According to MACE-MPA-0 (machine-learned potential), NiPdSi4 (R-3m) (remark: doubtful: it relaxed to a cell whose proportions differ from the given one's by over 8%; without LO-TO splitting) has a highest-frequency Γ mode without LO–TO splitting of 306 cm⁻¹. At the GGA-PBE level, MoPbBa2O6 (P4/mmm) shows a formation energy from the elements of -2.02 eV atom⁻¹.